[RPBE on rescaled r²SCAN geometries] CoSi (space group P2₁3, cubic), self-supporting film (orientation (110), thickness 0.62 nm), 12 atomic layers, Si-terminated on both faces and cut 0.58 Å above the next Co/Si layer, with an ordered F adlayer of 3.7 atoms/nm² on the top face (remark: not checked against measurements): surface binding energy per adsorbed F atom with respect to ½ F₂ (negative if favourable, not ZPE-corrected) = -3.58 eV
[DFT (r2SCAN)] CuAl2 (space group I4/mcm), free-standing 0.75 nm thick (101) film, 12 atomic layers, both faces Al-terminated and cut 0.34 Å above the next Cu layer, with 4.3 F atoms/nm² adsorbed in an ordered layer on the top face (remark: not checked against measurements): surface binding energy per adsorbed F atom with respect to ½ F₂ (negative if favourable, not ZPE-corrected) = -4.41 eV